DFT results

Compound & Space group & Theory & Calculated smallest direct gap [eV] & Calculated band gap with SOC [eV] \\
\hline
Ba₆RhN₂Br₃ & C2/m & HSE06 & 1.94 & 1.83 \\